DFT results

the (0001) CrCo3 surface (No. 194) (5.9-Å-thick slab) was studied in PBEsol+DMFT, where its largest local d moment surviving at long times in the paramagnet equals 1.270 μ_B, its maximum instantaneous local moment of a d shell equals 2.580 μ_B and its quasiparticle mass renormalization equals 1.900.

Within LDA, the (100) CaMg5Cu2 surface (No. 71) (10.2-Å-thick slab) is found to have a work function of 3.67 eV.

the (100) In4GaP2As3 surface (No. 5) (14.0-Å-thick slab) was studied in PBEsol, where its CBM depth below vacuum equals 3.78 eV.

Pd substituting for Mg in MgGeP2 (I-42d) (1 in 8) was studied in M06-SX, where its calculated E_gap (HOMO-LUMO) equals 0.858 eV.

Neutral Sn_i in NiAu4Cu3Sn4 (No. 47) (pure-element reservoirs, 24-atom supercell) was studied in PET-OMAD-S (machine-learned potential) (remark: doubtful: a label or description may not fit the structure that was computed), where its formation energy E_f equals 2.07 eV.

Within PBEsol, the (101) Ba5Ag surface (No. 123) (8.1-Å-thick slab) is found to have a work function of 2.40 eV.

Within TM, the (0001) CaSn2Bi2 surface (No. 166) (8.9-Å-thick slab) (remark: doubtful: it includes the strain energy of another functional's geometry) is found to have a specific surface energy of 0.38 J/m².

Within r2SCAN, tetragonal FeSi2 is found to have a formation energy from the elements of -0.21 eV per atom. In experiments on it, the formation enthalpy is -77.8 kJ/mol (tetragonal).

The (001) surface of Ti2NbPd8 (C2/m) (6.0 Å film) was studied in optB88-vdW, where its near-Fermi-level density of states (DOS, window half-width ≈ 0.2 eV) equals 0.693 states/eV per atom.

Within r2SCAN, the (100) V10Mn surface (No. 12) (6.9-Å-thick slab) is found to have an average nearest-neighbor distance of 2.411 angstrom, a film thickness (nucleus to nucleus) of 5.705 angstrom and a minimum interatomic distance of 2.316 angstrom.

Within rev-vdW-DF2, N substituting for C (site 2 of 7) in Sn2Si6C7Ge (Cm) (1 in 14) (remark: doubtful: it includes the strain energy of another functional's geometry) is found to have a substitutional energy of -0.33 eV.

Within AM05, the (100) surface of Co5Cu2 (Immm) (6.2 Å film) is found to have a magnetic moment per atom of 1.24 μB/atom.